With DFT-PBE, we obtain for KTaO$_{3}$ (potassium tantalum oxide) in Pm$\bar{3}$m a bulk modulus B$_{0}$ of 187 GPa. In the lab, it shows a bulk modulus of 235 GPa (cubic perovskite, adiabatic).

Calculations on SnHfO3 in Pm-3m with DFT-PBEsol yield a bulk modulus B$_{0}$ of 179 GPa.

With PET-OMAD-S (machine-learned potential), we obtain for As2Se5 in Fdd2 a bulk modulus B$_{0}$ of 6 GPa.

Calculations on wurtzite magnesium monosulfide with DFT (r2SCAN) yield a bulk modulus B$_{0}$ of 60 GPa. In experiments on MgS (Fm-3m), the bulk modulus is 78.9 GPa.

Calculations on Hg2SSe in P3m1 with DFT-PBE yield a bulk modulus B$_{0}$ of 45 GPa.

Calculations on CH in P-3m1 with r2SCAN+rVV10 yield a bulk modulus B$_{0}$ of 86 GPa.

With SevenNet-l3i5 (machine-learned potential), we obtain for Ni3Zn3GaSb in Amm2 a bulk modulus B$_{0}$ of 123 GPa.

With DFT (r2SCAN), we obtain for Si in C2/m a bulk modulus B$_{0}$ of 88 GPa. Measurements on Si (Fd-3m) find a bulk modulus of 97.8 GPa (single crystal, 293 K, from single-crystal elastic constants).